DFT results

1. C7H6ClN3 (P21/c): r²SCAN+rVV10 electron effective mass along a direction 4° from [100] 1.9 m_0, electron effective mass along the b axis 2.5 m_0, electron effective mass at 4° from the normal to the ab plane 7.3 m_0
2. UAcS₄ (C2/c): r²SCAN+rVV10 electron effective mass along the b axis 2.1 m_0, c-axis electron effective mass 3.2 m_0
3. Ag₂TbGdS₄ (Cmm2): r2SCAN c-axis electron effective mass 0.39 m_0, electron effective mass along the b axis 0.53 m_0, me* along a 0.59 m_0
4. Tl₄PoSe₄ (C2/m): r²SCAN+rVV10 electron effective mass along the b axis 0.11 m_0, me* along a 0.17 m_0, electron effective mass perpendicular to the ab plane 8.2 m_0
5. MnNa₂RbBr₆ (P1): r²SCAN+U+rVV10 effective electron mass at 18° to the a* axis 0.96 m_0, electron effective mass me* at 23° to [11−1] 1.2 m_0, conduction-band effective mass at 2° from the c axis 2.6 m_0
6. Pb₂SrO₂Cl₂ (C2/m): r²SCAN+rVV10 electron effective mass along a direction 8° from [100] 0.51 m_0, electron effective mass along the b axis 0.55 m_0, electron effective mass at 8° from the normal to the ab plane 0.91 m_0
7. Ca₅SrSb₄ (C2/m): r²SCAN+rVV10 electron effective mass along a direction 8° from [100] 0.43 m_0, electron effective mass along the b axis 0.61 m_0, electron effective mass at 8° from the normal to the ab plane 1.3 m_0
8. SnAuCsS₃ (C2/m): r²SCAN+rVV10 electron effective mass along the b axis 0.24 m_0, conduction-band effective mass at 10° from the c axis 0.65 m_0, effective electron mass at 10° to the a* axis 2.2 m_0
9. Ba2Ta2S7 (C2/m): r²SCAN+rVV10 conduction-band effective mass at 25° from the c axis 0.80 m_0, electron effective mass along the b axis 2.3 m_0, conduction-band effective mass along the [101] axis 2.6 m_0
10. Bi₃EuO₄Cl₄ (Pmm2): r²SCAN+rVV10 me* along a 4.3 m_0, c-axis electron effective mass 25 m_0, electron effective mass along the b axis 37 m_0
11. C₂₄H₁₂F₈I₂N₆O₂ (P-1): r²SCAN+rVV10 electron effective mass along a direction 4° from [100] 1.7 m_0, electron effective mass at 12° from the normal to the ab plane 4.9 m_0
12. Na3Sr2EuBiP2 (Amm2): r²SCAN+rVV10 me* along a 0.10 m_0, c-axis electron effective mass 0.52 m_0, electron effective mass along the b axis 0.70 m_0